crystal	symmetry	theory	remark	mixing energy relative to BaSnO<sub>3</sub> and BaNbO<sub>3</sub> in the Pm-3m structure [meV atom⁻¹]
Ba<sub>3</sub>NbSn<sub>2</sub>O<sub>9</sub>	P-3m1	SevenNet-0 (machine-learned potential)	doubtful: the cell and its end members may not have kept one structure	-10.56